We ran HSE06 on r2SCAN+rVV10 geometries on Hf₀.₅Zr₀.₅O₂ in space group Pca2₁ (No. 29) ((011) film under +1% biaxial strain, one quasirandom Hf₁₆Zr₁₆O₆₄ supercell, lowest of the unconstrained polarization-reversal paths found, 32 f.u. reversed) (remark: the saddle is unconfirmed) and found that its theoretical electronic band gap (at the transition state) is 5.9 eV. We ran HSE06 on r2SCAN+rVV10 geometries on HfO₂ in the polar orthorhombic Pca2_1 structure with S substituted on 3.12% of the anion sites (variable-cell relaxation to zero stress, Hf₃₂O₆₂S₂ supercell) (remark: not checked against measurements) and found that its theoretical electronic band gap (counting any defect levels) is 4.2 eV. We ran HSE06 on r2SCAN+rVV10 geometries on La-substituted polar orthorhombic HfO₂ with La on 6.25% of cation sites and 1.56% of the O sites vacant to compensate it (in-plane lattice fixed to the polar phase's (001) plane at +1% biaxial strain, most stable orientation of this phase, one Hf₃₀La₂O₆₃ special quasirandom structure) (remark: not checked against measurements) and found that its theoretical electronic band gap (counting any defect levels) is 5.1 eV. We ran DD-PBE0 on r2SCAN+rVV10 geometries on perovskite-type SrZrO₃ in which cadmium replaces 1 of the strontium atoms in 8 formula units (stress-free, space group Pm) (remark: not checked against measurements) and found that its theoretical electronic band gap is 5.7 eV. When antipolar o-ZrO₂ (Pbca) with 6.25% Ca cation substitution compensated by 3.12% vacancies on the O sublattice (in-plane lattice fixed to the polar phase's (111) plane at 0% biaxial strain, most stable orientation of this phase, one Zr₃₀Ca₂O₆₂ special quasirandom structure) is calculated with HSE06 on r2SCAN+rVV10 geometries (remark: not checked against measurements), the theoretical electronic band gap (counting any defect levels) is 5.1 eV. We ran HSE06 on r2SCAN+rVV10 geometries on antipolar orthorhombic Pbca ZrO₂ (in-plane cell vectors of the polar phase's (101) plane scaled by +3% biaxial strain, own orientation of lowest energy) (remark: not checked against measurements) and found that its theoretical electronic band gap is 5.3 eV. We ran r2SCAN+rVV10 on the antipolar Pbca phase of Hf₀.₅Zr₀.₅O₂ with uncompensated oxygen vacancies at 1.56% of the oxygen sites (in-plane lattice fixed to the polar phase's (001) plane at +2% biaxial strain, most stable orientation of this phase, one Hf₁₆Zr₁₆O₆₃ special quasirandom structure) (remark: not checked against measurements) and found that its theoretical electronic band gap (counting any defect levels) is 1.7 eV. When wurtzite AlN co-doped with Ca (16.7% of cation sites) and Si (16.7% of cation sites) ((0001) layer under equibiaxial strain of +1%, one Al₃₂Ca₈Si₈N₄₈ special quasi-random cell, domain-wall-free polarity inversion through the h-BN-like layered structure) is calculated with HSE06 on r2SCAN+rVV10 geometries, the theoretical electronic band gap (at the transition state) is 3.7 eV. We ran HSE06 on r2SCAN+rVV10 geometries on Zn-substituted polar orthorhombic ZrO₂ with Zn on 3.12% of cation sites and 1.56% of the O sites vacant to compensate it (in-plane lattice fixed to the polar phase's (001) plane at 0% biaxial strain, most stable orientation of this phase, one Zr₃₁ZnO₆₃ special quasirandom structure) (remark: not checked against measurements) and found that its theoretical electronic band gap (counting any defect levels) is 5.0 eV. When antipolar o-Hf₀.₅Zr₀.₅O₂ (Pbca) with 12.5% Y cation substitution compensated by 3.12% vacancies on the O sublattice (in-plane lattice fixed to the polar phase's (111) plane at -2% biaxial strain, most stable orientation of this phase, one Hf₁₄Zr₁₄Y₄O₆₂ special quasirandom structure) is calculated with HSE06 on r2SCAN+rVV10 geometries (remark: not checked against measurements), the theoretical electronic band gap (counting any defect levels) is 5.5 eV. When a bilayer of GaSe-type GaInSe2 (Se-In-Ga-Se from the bottom) on GaSe-type GaInSe2 (Se-Ga-In-Se from the bottom) in AbbA CbbC stacking (sites lettered from the bottom, anions in capitals) is calculated with HSE06 on r2SCAN+rVV10 geometries (remark: not checked against measurements), the theoretical electronic band gap is 1.9 eV. We ran HSE06 on r2SCAN+rVV10 geometries on wurtzite GaN co-doped with Mg (16.7% of cation sites) and Zr (16.7% of cation sites) ((0001) film under +2% biaxial strain, one quasirandom Ga₃₂Mg₈Zr₈N₄₈ supercell, lowest of the unconstrained polarization-reversal paths found, 48 f.u. reversed) and found that its theoretical electronic band gap (at the transition state) is 2.7 eV. We ran HSE06 on r2SCAN+rVV10 geometries on a bilayer of PtSSe (Se-Pt-S from the bottom) on H-MoTe2 in AbA BaC stacking (anion positions in capital letters, lowest plane first, strained to remove the lattice mismatch) (remark: not checked against measurements) and found that its theoretical electronic band gap is 1.4 eV. When (Mg, W) co-doped SrZrO₃ perovskite (1 Mg and 1 W on Zr sites per 8 f.u.) (most stable of the configurations tested, unstressed P1̄ structure) is calculated with LDA (remark: not checked against measurements), the theoretical electronic band gap is 2.2 eV. We ran r2SCAN+rVV10 on the antipolar Pbca phase of Hf₀.₅Zr₀.₅O₂ with 3.12% cation-site Y and 1.56% anion-site H substitution (fully relaxed Zr₁₆Hf₁₅YO₆₃H supercell, one special quasi-random structure) (remark: not checked against measurements) and found that its theoretical electronic band gap (counting any defect levels) is 4.5 eV. When In-doped wurtzite Zn₀.₆₇Mg₀.₃₃O with In on 4.17% of cation sites and charge-compensating vacancies on 2.08% of cation sites (fully relaxed Zn₂₉Mg₁₆In₂O₄₈ supercell, one special quasi-random structure) is calculated with HSE06 (remark: this method missed its lab check), the theoretical electronic band gap (counting any defect levels) is 2.7 eV. We ran HSE06 on r2SCAN+rVV10 geometries on rock-salt MgO with 4 B for Mg and 2 Mg vacancies per 16 formula units (stress-free Cm structure, most stable atomic arrangement found) (remark: not checked against measurements; the rock-salt cell is partly reconstructed) and found that its theoretical electronic band gap is 6.2 eV. When Zr-doped wurtzite Al₀.₇₅Sc₀.₂₅N with Zr on 6.25% of cation sites and charge-compensating vacancies on 2.08% of cation sites ((0001) growth plane, -2% biaxial strain, disorder represented by a single quasi-random Al₃₂Sc₁₂Zr₃N₄₈ supercell) is calculated with PBEsol (remark: the same calculation in HSE06 missed its lab check), the theoretical electronic band gap (counting any defect levels) is 2.4 eV. We ran HSE06 on r2SCAN+rVV10 geometries on La/H co-substituted polar orthorhombic ZrO₂, La at 3.12% of the cation sublattice and H at 1.56% of the anion sublattice (stress-free, single Zr₃₁LaO₆₃H special quasirandom structure, collective polarization reversal through the Pbcm intermediate with oxygen crossing the cation planes) and found that its theoretical electronic band gap (at the transition state) is 5.5 eV. We ran HSE06 on r2SCAN+rVV10 geometries on antiferroelectric orthorhombic (Pbca) ZrO₂ doped with nitrogen at 3.12% of the anion sites and compensated by vacancies at 1.56% of the oxygen sites (epitaxially constrained to the polar phase's +2% biaxially strained (001) plane, in its own most stable orientation, Zr₃₂O₆₁N₂ cell) (remark: not checked against measurements) and found that its theoretical electronic band gap (counting any defect levels) is 4.5 eV. When BaTiO₃ in the perovskite structure with 1 La and 1 N substituting for Ba and O, respectively, per 8 f.u. (stress-free Cm structure, most stable atomic arrangement found) is calculated with DD-PBE0 on r2SCAN+rVV10 geometries (remark: not checked against measurements), the theoretical electronic band gap is 2.9 eV. When Tb-substituted polar orthorhombic HfO₂ with Tb on 12.5% of cation sites and 3.12% of the O sites vacant to compensate it (fully relaxed Hf₂₈Tb₄O₆₂ supercell, one special quasi-random structure) is calculated with HSE06 on r2SCAN+rVV10 geometries (remark: not checked against measurements; 4f levels left out), the theoretical electronic band gap (counting any defect levels) is 5.4 eV. When (Ca, Ti) co-doped layered hexagonal AlN with 16.7% Ca and 16.7% Ti on the cation sites, layers held flat (lattice-matched in plane to wurtzite (0001), biaxially strained by -3%, one SQS supercell (Al₃₂Ca₈Ti₈N₄₈)) is calculated with HSE06 on r2SCAN+rVV10 geometries (remark: this method missed its lab check), the theoretical electronic band gap (counting any defect levels) is 2.0 eV. When polar orthorhombic (Pca21) ZrO2 with Ge on 3.12% of the cation sites and Sn on 3.12% of the cation sites (stress-free, one quasi-random Zr30GeSnO64 cell) is calculated with HSE06 (remark: not checked against measurements), the theoretical electronic band gap (counting any defect levels) is 5.4 eV. When polar orthorhombic (Pca21) Hf₀.₅Zr₀.₅O₂ with Ti on 12.5% of the cation sites ((001) thin film, in-plane biaxial strain +2%, one Hf₁₄Zr₁₄Ti₄O₆₄ quasirandom supercell, homogeneous ferroelectric switching along the Pbcm path in which O²⁻ penetrates the cation planes) is calculated with HSE06 on r2SCAN+rVV10 geometries, the theoretical electronic band gap (at the transition state) is 4.3 eV. When orthorhombic Pbcn (No. 60) HfO₂ with an uncompensated O-vacancy fraction of 1.56% of the O sites (epitaxially constrained to the polar phase's 0% biaxially strained (001) plane, in its own most stable orientation, Hf₃₂O₆₃ cell) is calculated with HSE06 on r2SCAN+rVV10 geometries (remark: not checked against measurements), the theoretical electronic band gap (counting any defect levels) is 2.8 eV. We ran HSE06 on polar orthorhombic (Pca21) ZrO2 with Se on 3.12% of the anion sites (stress-free, Zr32O62Se2 cell) (remark: not checked against measurements) and found that its theoretical electronic band gap (counting any defect levels) is 3.1 eV. We ran LDA on Sr/Mo co-doped tetragonal ZrO₂ (P42/nmc) with 3.12% Sr and 3.12% Mo on the cation sites (fully relaxed Zr₃₀SrMoO₆₄ supercell, one special quasi-random structure) (remark: not checked against measurements) and found that its theoretical electronic band gap (counting any defect levels) is 2.4 eV. We ran DD-PBE0 on r2SCAN+rVV10 geometries on MgO in the rock-salt structure with Be occupying 8 of the 16 Mg sites in the cell (most stable of the configurations tested, unstressed I41/a structure) (remark: not checked against measurements; the rock-salt cell is probably only metastable; the rock-salt cell is far from its ideal form) and found that its theoretical electronic band gap is 8.2 eV. When HfO₂ in the polar orthorhombic Pca2_1 structure with Se substituted on 3.12% of the anion sites (Hf₃₂O₆₂Se₂ cell at zero stress, most favorable ferroelectric switching path found without constraints in 32 formula units) is calculated with HSE06 on r2SCAN+rVV10 geometries, the theoretical electronic band gap (at the transition state) is 3.5 eV. We ran DD-PBE0 on r2SCAN+rVV10 geometries on NaCl-type MgO supercell (16 f.u.) with 1 Ti and 2 Li substituting for Mg (most stable of the configurations tested, unstressed I4/mmm structure) (remark: not checked against measurements) and found that its theoretical electronic band gap is 6.0 eV. We ran DD-PBE0 on r2SCAN+rVV10 geometries on a (110) superlattice of perovskite BaTiO3 and BaSnO3 (3 and 1 cation planes in turn, stress-free, space group Pmm2) (remark: not checked against measurements) and found that its theoretical electronic band gap is 3.9 eV.